Simulation summary

Calculations on InGaZnO4:La (R3m, 11.1% substitution on the In site, [La] = 1.4×10²¹ cm⁻³) (ordered uncharged dopants in a crystal with separate gallium and zinc layers, r2SCAN-optimized lattice of the undoped material, spin-orbit effects ignored) with TASK on r2SCAN geometries (remark: not checked against measurements) yield a number of itinerant carriers in the host bands per dopant of 0.00. Calculations on a free-standing ZrO2 slab (parent phase: monoclinic P21/c, orientation: (-111), cation layers: 6) (bare, doped with 1 Nb for Zr and 1 N for O per 44 Å² cell, dopants in the outermost cation layer) with LDA on r2SCAN+rVV10 geometries (remark: the same calculation in r2SCAN+rVV10 missed its lab check) yield an E_seg, energy with the dopant at the segregated site minus that with it at the film center of -0.447 eV per Nb. Calculations on a surface O atom (bonded to H and Hf, and to Si of the adsorbate; accepting an H bond from O; level with the adsorbate-free surface's top heavy atom) beside intact adsorbed SiH3(NEt2) on surface-hydroxylated m-HfO2(-111) (2.3 OH_t and 2.3 OH_br per nm²) (surface coverage 0.76 nm⁻²) with r2SCAN ΔSCF on r2SCAN+rVV10 geometries (remark: its lab check passed, but had no case like this) yield a binding energy E_b of the oxygen 1s level with respect to the vacuum level of the surface without adsorbates (calibrated to one measured line) of 537.66 eV, an O 1s chemical shift referenced to the substrate's own O 1s line of 2.45 eV, an initial-state contribution to the O 1s core-level shift relative to the substrate peak of 1.29 eV and a ΔBE_final(O 1s) vs. substrate peak of 1.16 eV. With PBE0-D3(BJ)//ωB97X-D3(BJ), we obtain for the reactant complex of the gas-phase ligand exchange Ti(CH3CH(CH3)O)4 + Al(CH3)3 → Ti(CH3CH(CH3)O)3(CH3) + Al(CH3CH(CH3)O)(CH3)2 (singlet) (remark: not checked against measurements) a ΔH_298 with respect to the isolated reactants of -106.8 kJ/mol. With HSE06 at r2SCAN's lattice, we obtain for N on O's site next to Sc on Hf's site in HfZrO4 (Pc) (polar orthorhombic phase, Hf and Zr in alternate (001) planes, charge 0, at a 3-fold site of O, C1 symmetry) a N-O bond distance at the defect site of 1.487 Å. With a mean-field microkinetic model on rev-vdW-DF2 (worse than guessing on published processes), we obtain for thermal ALD of Mo2N on Mo/N-terminated β-Mo2N(001) from Mo((CH3)3CN)2(N(CH3)2)2, then NH3 (doses: 10 Pa for 2 s then 100 Pa for 10 s, with 5 s purges) (remark: this model missed its lab check; the model lacks some of a nitride's states, so a lack of growth may be false; the model has no sink for the precursor's carbon, so any that stays limits growth; saturation is unsure, as dense layers rebuild the surface; no growth of Mo2N, with solid C favoured; that may be false, as this functional puts deposition too far uphill) a net number of Mo atoms deposited per unit area per cycle at 100 °C of 0.00 atoms/nm², a net number of N atoms deposited per unit area per cycle at 100 °C of 0.00 atoms/nm², a net number of Mo atoms deposited per unit area per cycle at 200 °C of 0.00 atoms/nm², a net number of N atoms deposited per unit area per cycle at 200 °C of 0.00 atoms/nm², a net number of Mo atoms deposited per unit area per cycle at 300 °C of 0.00 atoms/nm² and a net number of N atoms deposited per unit area per cycle at 300 °C of 0.00 atoms/nm². Calculations on Te_{O} in c-indium(III) oxide (total spin moment of 0 μB in the +6 charge state and 1 μB in the +5 charge state, with a metastable structure in the +6 charge state) with DFT (r2SCAN) (remark: it has rearranged away from the named sites; a lower state was found; one charge is never the lowest (negative U); an unsure charge correction; one vibration describes it poorly; the host also self-traps holes; such barriers missed their lab check, and real ones can be far lower) yield a height of the crossing point above the initial-state minimum in the configuration coordinate diagram, hole capture at q = +5 of 0.28 eV. With r2SCAN+rVV10, we obtain for GaN:Zn,Mo (25 and 8.33 cat%, respectively), layered hexagonal structure with the layers fixed flat (cell and ions relaxed to zero stress, single Ga32Zn12Mo4N48 SQS cell) a crystal volume per cation-sublattice site of 22.78 Å3 and an axial ratio c/a of 1.417. Calculations on the band of the less bonded N-H stretch of hydrogen-bonded NH2 bonded to Hf and Si (one mode per cell) at the reacting site before the step N-HfCl3* + NH3 → N-HfCl2(NH2)* + HCl (earlier: HfCl4 binds at N-H and loses Cl as HCl) on β-Si3N4(0001) with NH2 and NH coverages of 6.0 and 6.0 nm⁻² (1.5 nm² surface cell) with r2SCAN+rVV10 (remark: such values missed their lab check in r2SCAN+rVV10) yield a harm. freq. of 3473 cm-1 and a harmonic frequency with H replaced by D of 2543 cm-1. With r2SCAN with a full core hole, we obtain for an O atom (neighbours Ga at 1.81 Å (which has 4 O), Ga at 1.93 Å (5 O), Zn at 1.97 Å (4 O); 2.85 Å from the defect) at an O vacancy (charge +2; the missing O was bonded to 2 Ga and 1 Zn; nearest metals Ga at 1.6 Å, Ga at 2.4 Å, Zn at 2.8 Å, Ga at 3.4 Å and Ga at 3.6 Å) in a-Ga-Zn-O (cation ratio Ga:Zn = 5:1) (broadening = 1 eV, energy calibrated to expt. ZnO peak) (remark: not checked against measurements; a learned potential made the glass) a σ_peak (O K-edge absorption, 1st of 3 peaks) of 1.42 Mb, a X-ray absorption cross-section σ at the 2nd of 3 O K-edge peaks of 0.49 Mb and a photoabsorption cross-section σ at the 3rd of 3 O K-edge peaks of 0.50 Mb. Calculations on a vacancy of B next to interstitial H in BN (F-43m) (charge +1, spin 3/2, about C3v symmetry, nucleus: H with 1 N at 1.03 Å, part of the defect, 2.04 Å from the atom with the most spin) with hybrid DFT (HSE06) (remark: a state with opposed spins is lower; not HSE06's ground state) yield an isotropic hyperfine constant a of the ¹H nucleus of -2.97 MHz, a ¹H anisotropic hyperfine constant b (A∥ = a + 2b) of 4.68 MHz, a N↑ − N↓ in the atom's Voronoi cell of 0.082 electrons, an atomic s spin population ρ_s (PAW sphere) of -0.002 electrons and a local p-channel spin population (PAW-sphere projection) of 0.009 electrons. With LC-ωPBE-D3(BJ)/SMD//B3LYP-D4, we obtain for the aqueous oxidation of the Si-Sb bond of SiF3-SbH2 (a cluster model of antimony-doped silicon) by HO2⁻ (3 further explicit waters, etchant at 1 mol/L, multistep oxidation) (remark: this method missed its lab check; no saddle was found, so a constrained structure stands in for it) a Gibbs free energy change at 25 °C from the separated reactants to transition state 1 (Si-O bond-forming step) of 20.2 kJ/mol. Calculations on a Co(CH2CHCH2)(CO)3 adsorbate on Si-terminated CoSi2(111) bearing 6.1 Co atoms nm⁻² (supercell area of 1.49 nm²) with optB88-vdW//rev-vdW-DF2 (remark: the same calculation in rev-vdW-DF2 missed its lab check on clean surfaces; a bond is so stretched that an adsorbate may be little more than its pieces) yield an E_ad (negative = bound) of -2.77 eV. Calculations on P on Si's site near Si on Ni's site in Ni2Si (Pnma) (replacing one 4c Ni atom whose nearest neighbor is Si at 2.29 Å) with DFT (PBEsol) (remark: not checked against measurements) yield a formation energy relative to the P_Ni substitution, at the 4c Ni site with nearest neighbour Si at 2.29 Å of -0.30 eV. With rev-vdW-DF2, we obtain for Ni(CH2CHCH2)2(ads) on (Al,Ni)-terminated NiAl(110) with CH3(ads) already present at 6.4 nm⁻² (supercell area of 0.94 nm²) (remark: this method missed its lab check on clean surfaces; it binds differently on the clean surface) an adsorption energy relative to that on the clean surface (positive = destabilized) of 0.38 eV. With HSE06 on r2SCAN geometries, we obtain for hafnium interstitial at the extrinsic Frank partial in cubic silicon (#227) (Burgers vector 1/3⟨111⟩, line along ⟨110⟩, fault plane (111), core structure: 5/7 ring, with every atom fourfold, one defect per 15.4 Å of line) (remark: the same calculation in r2SCAN missed its lab check) a segregation energy to the dislocation with E_F at VBM + 0.19 eV, sign chosen so that positive means attraction of 1.60 eV and a segregation energy to the dislocation with E_F at VBM + 0.8 eV, sign chosen so that positive means attraction of 2.08 eV. Calculations on Cu_{Ti} in tetragonal STO (spin magnetic moments of 0 and 1 μB in charge states +1 and 0, respectively) with DD-r2SCAN (remark: depends on the cell's size; may include a distortion of the host itself) yield a ΔQ (+1/0) of 2.69 amu^½ Å and a maximum ionic displacement between the +1 and 0 charge states of 0.16 Å. Calculations on the recoil ejection of F from the surface of fluorinated wurtzite ZnO(0001), with 5.6 bridging F per nm² (F sitting 0.01 Å below the top atom, 3-fold coordinated to substrate Zn, kicked straight out along the normal, lateral cell area 1.08 nm², 0 K) with DFT (r2SCAN) yield a mean F-Zn bond length between it and the substrate before the kick of 2.16 Å, a Bader effective charge of the struck fluorine atom before momentum transfer of -0.78 e and an average net atomic charge (Bader) per Zn atom bonded to it before the recoil is applied of 1.34 e. With RPBE//rev-vdW-DF2, we obtain for cyclo[CH(O)CHCHCHCHCH](ad) → C6H6(ad) + O(ad) on rhodium (100) an intrinsic activation energy of the surface step, from the adsorbed reactant of 0.35 eV. With ωB97M-V/SMD//B3LYP-D4 with no outer waters, we obtain for [WCl(OH)3(H2O)2]⁰(aq) (triplet distorted-octahedral complex) an IAO-derived charge on the tungsten atom of 1.65 e, a Cl ligand charge (IAO) of -0.56 e, a mean q_IAO per OH ligand of -0.48 e, a mean IAO charge of the aqua ligands of 0.18 e, a maximum hydrogen IAO charge of 0.444 e and an unpaired spin population on the W atom of 1.87. Calculations on Cr on C's site in 3C-SiC (F-43m) (charge +2, 2 unpaired electrons, Cr relaxed off the site, like an interstitial beside a vacancy, no free-carrier scattering) with r2SCAN + T-matrix and Boltzmann transport (remark: this method missed its lab check on dopants that give free carriers; the defect's scattering is probably a little low; leaves out scattering by the defect's spin or reorientation; may not be converged in the phonon mesh; rough, as a distortion around the defect is nearly unstable; the force constants are rough) yield a lattice thermal conductivity (LTC) with 1 × 10^17 defects/cm^3 at room temperature of 501 W/mK, a k_L (300 K, defect conc. 1e18 cm⁻³) of 472 W/mK, a 300 K lattice thermal conductivity at a defect density of 1E19 cm-3 of 335 W/mK and a κ_latt(300 K) at a defect concentration of 1×10²⁰ cm⁻³ of 141 W/mK. With hybrid DFT (HSE06), we obtain for S_{O} in orthorhombic MgO2Zn (#26) (ordered alloy structure, 2a position with a local environment of 2 Mg and 2 Zn, site–neighbour distances averaging 1.98 Å) (remark: the host's gap may be too narrow) a charge-state transition level (2+/0) referenced to the VBM of 0.70 eV and a charge-state transition level (2+/0) under the CBM of 3.17 eV. Calculations on Sb_{i} migration in hexagonal tantalum mononitride (#187) with RPBE on r2SCAN geometries (remark: not checked against measurements) yield an in-plane migration barrier, (001) plane of 4.55 eV, an upper bound on the barrier to 3D long-range migration, E_m of 5.99 eV, a solution energy at the highest saddle point, relative to bulk Sb of 18.36 eV, a true interstitial energy above the ground-state configuration on a host lattice site of 2.78 eV and an E_m for the direct interstitial mechanism, solute never residing on a host site of 2.35 eV. With rev-vdW-DF2, we obtain for adsorbed Hf(HBr)(NH2)Br2 on Hf/N-terminated HfN(100) (remark: this method missed its lab check; a structure isn't fully relaxed; a bond is so stretched that an adsorbate may be little more than its pieces; some starts fell apart, so it may be short-lived) an energy of formation from Hf(s), HBr(g), NH3(g) and H2(g) of -6.80 eV.